Computed values

optB86b-vdW gives hexagonal Y5Pb3 [P63/mcm, No. 193] a density of states within about 0.4 eV of the Fermi level of 0.687 states/eV per atom.
DFT (PBEsol) predicts that hexagonal LaEuRu4Al6 [P6/mmm, No. 191] has a density of states within about 0.4 eV of the Fermi level of 1.050 states/eV per atom, a spin polarisation near the Fermi level of 28.48 % and a largest spin moment on one atom of 6.427 μB.